At the DFT (r2SCAN) level, Si at the position of one Al atom in amorphous Al₂O₃ between Mo(110) electrodes (3.1 Å from the electrode's outer plane at interface 1, in the amorphous Al2O3, at a site bonded to 4 O, 8.9×10¹³ per cm²) (remark: one site in one model) shows a number of electrons donated to the metal gate by the defect, Bader partitioning of 0.37, a minimum bond length at the Si atom (Si–O bond) of 1.61 Å and a Bader effective charge of the Si atom (negative = electrons gained) of 3.32 e.
At the hybrid DFT (HSE06) level, O_i in an a-HfO₂ stack with TiN(001) electrodes on both sides (1.9 Å from the electrode's outer plane at interface 2, 8.6×10¹³ per cm²) (remark: one site in one model; the defect moves or rebonds away from this site) shows a number of electrons donated to the metal gate by the defect, Bader partitioning of -0.86 and a Bader effective charge of the O atom (negative = electrons gained) of -1.32 e.